| Compound | Space group | Case | Method | Remark | Result |
|---|---|---|---|---|---|
| ordered Mg₀.₅Zn₀.₅O | R3m, #160 | external pressure of 4 GPa | DFT (PBEsol) | - | frequency of the lowest Γ-point optical mode (negative values denote imaginary frequencies) 111.0 1/cm; mean high-frequency relative permittivity 3.867; orientationally averaged refractive index in the long-wavelength limit 1.966 |
| MgScAu2Si2 | P-6m2 | - | MACE-MPA-0 (machine-learned potential) | - | formation energy from the elements -0.56 eV atom⁻¹ |
| Au2Cd | Immm | - | DFT (PBEsol) | - | computed energy gap 0.00 eV |
| InGa₂Si | Pmmm, #47 | - | DFT (r2SCAN) | - | crystallographic density D_x 5.967 g/cm³; mean nearest-neighbor separation 2.767 Å; lattice constant a 2.857 Å; length of lattice vector b 3.533 Å; cell length c 7.785 Å; mean distance d_avg of the 12 nearest atoms from the Si site 2.889 Å |
| ordered In₀.₅Ga₀.₅N | R3m, #160 | -1% (0001) biaxial strain | DFT (r2SCAN) | - | E_strain 2.943 meV atom⁻¹; avg. in-plane stress (+ = tension) -3.386 GPa |
| Ir₅In | P6̄2m, #189 | - | optB86b-vdW | - | DOS within ~0.2 eV of E_F 0.977 states/eV per atom |
| Cd₆S₅Te | Cm, #8 | - | DFT (r2SCAN) | - | mean distance d_avg of the 4 nearest atoms from the Cd site 2.597 Å |
| Ba2OsBiO6 | R-3 | +1.5% uniaxial strain along [1-100] | DFT (r2SCAN) | not the ground state | cell volume per atom 15.4 Å³/atom |